compound	symmetry	system	method	remark	result
ZrTiS4	P2/m	atomically thin sheet, number of layers: 2	r²SCAN+D3(BJ)	-	hole mass (harmonic mean over directions) 0.231 m_e
Ba3CaSn2O9	P-3m1	neutral Ba-site vacancy (V_{Ba}) (site 1 of 2), 30-atom simulation cell, with respect to the elemental phases	DFT-HSE06	doubtful: it includes the strain energy of another functional's geometry	defect formation energy 11.10 eV
AgSnGe2Te4	P2/m	-	DFT-r2SCAN	-	lattice constant a 7.355 Å; lattice constant b 4.245 Å; lattice constant c 7.382 Å; density 6.737 g/cm³; mean distance to the nearest neighbour 2.976 Å; mean distance from Ge to its 6 nearest neighbours 2.973 Å
NaMgSb	P4/nmm	Li substituting for Mg, 1 in 8	DFT-r2SCAN	-	lattice constant a 4.597 Å; lattice constant c 7.685 Å; mean distance from the doped site to its 12 nearest neighbours 3.214 Å; change in volume per atom -1.285 %
Pd4AuZn5 (110) surface	P4/mmm	8.1 Å slab	DFT-PBEsol	-	surface energy 1.51 J/m2
Pb8Te (001) surface	I4/mmm	5.0 Å slab	DFT-HSE06	doubtful	work function 3.66 eV
NbGeTe4	Cmc21	sheet, 1 layer	r²SCAN+D3(BJ)	-	work function 4.48 eV
Mn3Ga4 (0001) surface	R-3m	19.5 Å slab	HISS	-	density of states within about 0.2 eV of the Fermi level 0.218 states/eV per atom; spin polarisation near the Fermi level 13.12 %; largest spin moment on one atom 4.059 μB
CrRu5	Cm	(010) surface, 8.0 Å film	DFT-r2SCAN	-	surface energy 3.37 J/m2
CdZn2Se3	P21/m	atomically thin sheet, number of layers: 2	HSE06+D3	-	calculated smallest direct gap 2.816 eV
Ca2Ni2Ge	-	slab cut parallel to the (100) plane, ≈9-Å-thick layer with the outermost Ca substituted by Ba, indices in the ordered crystal's lattice basis	DFT-r2SCAN	-	work function 1.96 eV
Fe3Al	Fm-3m	Co substituting for Al, 1 in 8	PBEsol+DMFT	-	largest lasting moment of a d shell in the paramagnet 2.218 μB; largest instantaneous moment of a d shell 2.539 μB
IrNiSi	F-43m	Sb-on-Si substitution (Sb_{Si}), 1/8 substitution	DFT-PBEsol	-	substitution energy 2.36 eV
AuCuSn2	P1	-	DFT-HSE06	-	density of states within about 0.4 eV of the Fermi level 0.324 states/eV per atom
AgGeAsO5	C2/c	neutral Ge vacancy, 32-atom cell, from the pure elements	DFT-PBEsol	-	defect formation energy 7.19 eV
Rb2IrO2F4 (110) surface	C2/m	15.5 Å slab	DFT-r2SCAN	-	electron affinity 4.16 eV